Calculated properties

Hf(NH₂)₃ + Cl⁻ channel of DEA to gaseous HfCl(NH₂)₃ by PBE0-D3(BJ)//ωB97X-D3(BJ) (remark: not checked against measurements) -> reaction threshold energy from thermochemistry at 0 K 1.91 eV
InGaZnO4 (space group P2/m), Tc on Ga's site, with its cations ordered, net spin 3 μB at charge +1 and 4 μB at charge 0 by DFT-HSE06 -> mass-weighted atomic displacement between the relaxed +1 and 0 charge states 2.96 amu^½ Å, maximum ionic displacement between the +1 and 0 charge states 0.27 Å